Calculations on trigonal Na2 Se2 Sn1 in P-3m1, trigonal with HSE06 yield a formation energy of -0.80 eV/atom. Calculations on cubic B1 Ce2 Rh6 in Fm-3m, cubic (without spin polarization) with r²SCAN yield a formation energy of -0.81 eV/atom. With r²SCAN, we obtain for hexagonal Mn1 Se2 Tl1 in P63/mmc, hexagonal a formation energy of -0.67 eV/atom. With r2SCAN+rVV10, we obtain for orthorhombic Cr1 P2 in Pnnm, orthorhombic a formation energy of -0.43 eV/atom.